1. H hopping along O-Si⁴⁺-O at a Si(001)/SiO2 interface, model B (around 30: Si-O-Si 153° and 157°) at +1.0% strain: PET-MAD (a learned potential) E$_f$ (relative to the atom in c-Si) 0.14 eV